SnS2 (Fd-3m) by MACE-MPA-0+D3(BJ) (machine-learned potential) => enthalpy of formation -0.56 eV/atom; vs measured: SnS2 (P-3m1): formation enthalpy -167 kJ/mol (298 K)
CoCu (P-6m2), (11-20) surface, 6.2 Å film by EAM (force field) => surface energy per unit area 1.97 J/m^2
LiZnN, (110) surface slab, approximately 10 Å thick by HSE06@PBE => valence band maximum below the vacuum level 4.65 eV
MnFe(110) (Pm-3m, cubic), 3.9-Å-thick slab by DFT-r2SCAN => electronic density of states near the Fermi level (within about 0.2 eV) 0.878 states/eV per atom, spin polarization near the Fermi level -63.20 %, maximum site-projected spin moment 3.716 μB
Cd3ZnSSe3(010) (Cm, monoclinic), 10.4-Å-thick slab by DFT-HSE06 => calculated lowest direct bandgap 2.552 eV
MoSSe (C2/m, monoclinic), 2D sheet, 1L by rev-vdW-DF2 => valence band maximum below the vacuum level 5.77 eV
L12 TaAl3, copper substitutional on aluminum, 1 of 24 replaced by DFT (LDA) => electronic density of states near the Fermi level (within about 0.4 eV) 0.555 states/eV per atom
InSbTe3 (R3m, rhombohedral), 2D sheet, number of layers: 3 by PBEsol+D3(BJ) (remark: doubtful) => electronic density of states near the Fermi level (within about 0.2 eV) 0.160 states/eV per atom
Nb (Im-3m), (001) surface, 16.5 Å film by DFT-PBE => electronic density of states near the Fermi level (within about 0.2 eV) 1.352 states/eV per atom
Hf2SSe3 (P-3m1, trigonal), 2D sheet, 1L by PBE+D3(BJ) => enthalpy of formation -1.32 eV/atom
ZnAlInSe4 (I-4, tetragonal), chlorine substitutional on selenium, 1 of 20 replaced by DFT-PBE (remark: doubtful: the moment doesn't fit the electron count, so bands are partly filled on this k-mesh) => net magnetic moment of the simulation cell (spin only) 0.750 μB, maximum site-projected spin moment 0.146 μB
Al2NP (P3m1) by DFT-HSE06 => calculated electronic band gap 0.35 eV